DFT results

Q: What does ωB97M-V//r2SCAN+rVV10 give for the reaction [C2H3O2]* + Hf(NO3)4 → NO3* + [C2H3O2]Hf(NO3)3* at a full inhibitor layer of acetic acid (bound by AcOH + OH* → C2H3O2* + H2O; 6.7 per nm²), less one molecule per cell, on amorphous HfO₂ with 6.7 OH/nm² (slab cell with a surface area of 1.19 nm²) (remark: not checked against measurements; one patch of a glass that a learned potential made)?
A: The ΔE_rxn (separated reactants → adsorbed products) is -0.81 eV.